In6GaAlP8 (R3m), neutral Li interstitial, 48-atom cell / DFT-r2SCAN / maximum host-atom displacement Δr_max: 0.095 Å
monoclinic MoSn3S4Te4 (Cm, monoclinic) / r2SCAN+SOC / mean density of states in a window of roughly ±0.4 eV centred on E_F: 0.463 states/eV per atom
Na2LiRhH6 (Fm-3m) / DFT (LDA) / electron effective mass m*: 0.68 m_0
monoclinic SrS6 (C2/c, monoclinic) / DFT-r2SCAN / electron effective mass m*: 1.06 m_0
trigonal Y2CuAl3 (P3m1, trigonal) / DFT-HSE06 (remark: doubtful: it includes the strain energy of another functional's geometry) / formation energy from the elements: -0.52 eV atom⁻¹
CaGa3Al (I4mm), Ge substituting for Al, 1 in 9 / r2SCAN+D3(BJ) / energy of substitution: 0.12 eV
Zr2Ni12Si7 (P-3), Cu substituting for Si (6-fold site), 1 in 14 / rVV10 (remark: doubtful: the average over energy may be far from the value at the Fermi level itself, and can even change the other way) / mean density of states in a window of roughly ±0.4 eV centred on E_F: 0.569 states/eV per atom
tetragonal Fe3IrAl4 (P4/mmm, tetragonal) / DFT-PBEsol / mean density of states in a window of roughly ±0.4 eV centred on E_F: 0.895 states/eV per atom / degree of spin polarisation around E_F: -50.20 % / largest on-site spin moment: 0.791 μ_B